DFT results

[optB88-vdW//rev-vdW-DF2] the reaction Sc(MeCp)3* → Sc(cyclo[C(CH2)CHCHCHCH])(MeCp)2* + H* on Al/Sc-terminated Al3Sc(111) (remark: this method puts whole depositions too far uphill; a bond is so stretched that an adsorbate may be little more than its pieces): reaction energy E_rxn, non-interacting separate adsorbates = -0.29 eV
[ωB97M-V//r2SCAN+rVV10] amorphous SiO₂ with 4.1 OH/nm², reaction [C5H13O2Si]* + Ru(tmm)(CO)3 → [C5H13O2Si]Ru(tmm)(CO)2* + CO (Ru(tmm)(CO)3 = tricarbonyl(trimethylenemethane)ruthenium) at a full inhibitor layer of trimethoxy(propyl)silane (bound by Si(nPr)(OMe)3 + H* → SiC5H13O2* + CH4O; 2.8 per nm²), less one molecule per cell,, lateral cell area: 1.45 nm² (remark: not checked against measurements; one patch of a glass that a learned potential made; the slab has a lower form): ΔE, separated reactants → adsorbed products = 0.60 eV, ΔE_rxn (separated reactants → separated products) = 0.71 eV
[RPBE//r2SCAN+rVV10] clean Ru(0001) surface, reaction Hf(NMe2)4 → Hf(NMe2)3* + NMe2* (Hf(NMe2)4 = tetrakis(dimethylamido)hafnium), lateral cell area: 1.01 nm² (remark: not checked against measurements): ΔE, separated reactants → adsorbed products = 0.33 eV
[optB88-vdW//rev-vdW-DF2] Langmuir–Hinshelwood step cyclo[CH(O)CH₂CHCHCHCHCH₂CH](a) + O(a) → cyclo[C(O)CH₂CHCHCHCHCH₂CH](a) + OH(a) over Cu(111) (remark: not checked against measurements): reaction energy E_rxn, non-interacting separate adsorbates = -0.87 eV